First-principles data

a Ta₃Au/InGaP₂(110) Schottky junction was studied in r²SCAN with HSE06 band edges (remark: this method failed its lab check), where its E_c − E_F at the interface equals 0.64 eV and its E_F − E_v at the interface equals 1.09 eV.